According to r2SCAN, a C DB backed by three Si atoms near the 4H-SiC(0001)/Al2O3 interface (0.9 Å into the 4H-SiC from interface 2, the C face, (000-1), of 4H-SiC against Al2O3, total charge +1, reaction: among the atoms of C-H + H in a bond of the channel, a step that breaks C-Si, C-H and Al-H and forms C-H and C-Al) (remark: one path at one site in one model; a more direct path may be much lower; the same calculation in HSE06 missed its lab check) has an energy of the transition state relative to the neutral dangling bond alone, H2 in the gas and a hole at the valence edge of 4H-SiC of -0.48 eV.

At the HISS level, a near-interface dangling-bond defect on a C atom bonded to three Si atoms, in SiO2 on the polar (0001)/(000-1) surfaces of 4H-SiC (0.8 Å into the 4H-SiC from interface 2, the C face, (000-1), of 4H-SiC against SiO2, total charge +1, reaction: C-H + H in a bond of the channel → bare C + H2) (remark: one path at one site in one model; an end point may not be fully relaxed; more than one step, with one saddle converged; the same calculation in HSE06 missed its lab check) shows an energy of the transition state relative to the neutral dangling bond alone, H2 in the gas and a hole at the valence edge of 4H-SiC of 0.46 eV.